ordered Ba<sub>0.5</sub>Sr<sub>0.5</sub>TiO<sub>3</sub> in Amm2, orthorhombic by PBE (remark: doubtful) → reciprocal of the direction-averaged inverse hole effective mass 1.188 m_0
OsSbSe in P2<sub>1</sub>/c, monoclinic by LDA (remark: doubtful) → reciprocal of the direction-averaged inverse hole effective mass 0.775 m_0
ordered Na<sub>0.5</sub>Li<sub>0.5</sub>I<sub>3</sub>O<sub>8</sub> in P-4, tetragonal, +0.8% (100) biaxial strain by PBE (remark: doubtful) → reciprocal of the direction-averaged inverse hole effective mass 3.156 m_0
cubic CaTiO3 in Pm-3m by PBE (remark: doubtful) → reciprocal of the direction-averaged inverse hole effective mass 1.282 m_0
GeC in R-3m, at 6 GPa by GFN1-xTB (tight binding) (remark: doubtful: it relaxed to a cell whose proportions differ from the given one's by over 8%) → reciprocal of the direction-averaged inverse hole effective mass 0.900 m_0
inverse spinel Cd<sub>2</sub>SnO<sub>4</sub> in Imma, orthorhombic by GLLB-SC (remark: doubtful) → reciprocal of the direction-averaged inverse hole effective mass 2.269 m_0
ordered Ga<sub>0.4</sub>Al<sub>0.6</sub>Sb in Imm2, orthorhombic, -0.75% (100) biaxial strain by rSCAN → reciprocal of the direction-averaged inverse hole effective mass 0.154 m_0
ordered YGa<sub>0.5</sub>In<sub>0.5</sub>N<sub>2</sub> in R3m, rhombohedral by LAK → reciprocal of the direction-averaged inverse hole effective mass 0.702 m_0